formula; symmetry; theory; E_form [eV/atom]
ScLiNa2Br6; R3, No. 146; r²SCAN+rVV10; -1.83
C16H8F6; C2/c, No. 15; r²SCAN+rVV10; -0.37
Zn17Dy2; P6_3/mmc, No. 194; r²SCAN; -0.28
PtCaSr3O6; R-3c, No. 167; r²SCAN; -2.56
Sr11Ge4N6; P4/nbm, No. 125; r²SCAN; -0.75
YCa2SrSe4; P2/m, No. 10; r²SCAN+rVV10; -2.24
Pd6RhMn; C2/m, No. 12; r²SCAN; -0.14
SnGa5Ti4; P4/m, No. 83; r²SCAN; -0.45